Computed values

strontium cadmium fluoride (SrCd2F6) (P-31m)
functional: GLLB-SC
electron effective mass: 0.68 m0

CsSiO6I (P312)
functional: DFT-r2SCAN
electron effective mass: 0.68 m0

Cu2TlAlS4 (I-42m)
functional: DFT-HSE06
electron effective mass: 0.18 m0

Li4NCl (R-3m)
functional: DFT (LDA)
electron effective mass: 0.41 m0